Calculated properties

rhombohedral ordered W0.2Mo0.8 (space group R-3m)
functional: PBEsol
cell parameter a: 2.974 Å
cell parameter along the c axis: 30.98 Å
mass per unit volume: 11.91 g/cm3
average distance from each atom to its closest neighbor: 2.681 Å

orthorhombic ordered CdS0.5Te0.25Se0.25 (space group Amm2)
functional: r2SCAN
mass per unit volume: 5.228 g/cm3
average distance from each atom to its closest neighbor: 2.604 Å
cell parameter a: 8.658 Å
unit-cell edge length b: 8.659 Å
cell parameter along the c axis: 12.21 Å

trigonal ordered Ge0.625Si0.375 (space group P3m1), pressure: 6 GPa
functional: HSE06
calculated lowest direct band-gap energy E_dir: 1.152 eV

tetragonal ordered Sn0.125Si0.375Ge0.5 (space group I-42m)
functional: PET-MAD-S 1.6 (machine-learned potential)
V/N: 23 Å³/atom

thiospinel CuTi2S4 (space group Fd-3m), +2% biaxial strain in the (001) plane
functional: LDA
remark: doubtful
electronic density of states near the Fermi level (within about 0.4 eV): 0.454 states/eV per atom

monoclinic Ti2TaHfSi4 (space group Pm)
functional: PET-OMAD-S (machine-learned potential)
lowest q = 0 optical phonon frequency ν_opt (minus sign if imaginary): 118.9 1/cm

trigonal AlIn2As3 (space group P3m1)
functional: r2SCAN
V/N: 26 Å³/atom

trigonal tin nitride (space group P31c)
functional: PBEsol
V/N: 17 Å³/atom